According to optB88-vdW, Sc₄CuTe (P2₁/m, no. 11) has an average DOS within approximately ±0.4 eV of the Fermi level of 1.151 states/eV per atom.
According to DFT-HSE06, the (100) surface of Ta₄MoC₄ (I4/m, no. 87) (film thickness 3.5 Å) has a calculated energy band gap of 0.0 eV.